DFT results

Compound, Symmetry, Theory, Remark, Formation energy [eV per atom]
BiIrLaO₆, P312, PBEsol, -, -1.66
Sc2C, P-3m1, LDA, -, -0.46
Ca₂AsCl, P4/mmm, r2SCAN, -, -1.88
HgCdTeSe, Cm, PET-MAD-S 1.6 (machine-learned potential), -, -0.45
GaNaH, R3̄m, PBEsol, -, -0.16
Ru₃Ti, Pm3̄m, r2SCAN+rVV10, doubtful: it includes the strain energy of another functional's geometry, -0.20
ZnSnPb₂S₄, Pm, optB88-vdW, -, -0.71
PdEuGe₃, I4mm, SevenNet-l3i5 (machine-learned potential), -, -0.57
PbSnAg₂Br₆, Cm, AM05, -, -0.64
PbNa₂Se₂, P3̄m1, PBEsol, -, -0.81
AlTi₆Si, P6̄m2, r2SCAN+SOC, -, -0.40
SnY₄N₂S, P6̄m2, PBEsol, -, -1.65
TaHfF₆, Fm3̄m, SCAN+rVV10, "doubtful: a missing or small moment may come from starting with too little spin, or none", -3.00
Sc2AsSe, Pmmn, r2SCAN, -, -1.77
NiGe, P4/nmm, r2SCAN, -, -0.14
PbSnO₃, R3, PBEsol, -, -1.25
AgNaTe, Cmme, PBEsol, -, -0.38
NbNaRb₂Se₄, I4̄2m, r2SCAN, -, -1.28
BaSr5S2Se4, C2/m, r2SCAN+D3(BJ)+SOC, -, -2.45
Sn₂Cu₂NiAg₃, Amm2, HSE06, -, 0.04
AuGeTe₄, C2/m, HSE06, -, 0.02
Pd₂ZrHf, Pmmm, PBEsol, -, -0.62
ZrIr2Li, P4/mmm, LDA, -, -0.56
MgRh5, P-62m, LDA, doubtful: it includes the strain energy of another functional's geometry, -0.08
ZnSiBi₂, I4̄2d, PBEsol, -, 0.25
NbY₆O₁₂, R3̄, PBEsol, -, -3.41
Mg2Cd2Se3S, Pmm2, PBEsol, -, -0.89
In₃Nb₂HfTi₆, Cmmm, LDA, doubtful: it includes the strain energy of another functional's geometry, -0.17
AlZn₂AgTe₄, I4̄2m, PBEsol, -, -0.34
TlLiCd3O4, Cm, r2SCAN, -, -1.20
NaLa2AgTe4, P2/m, r2SCAN, -, -1.38
CuIr₂Ta, I4/mmm, PBEsol, -, -0.43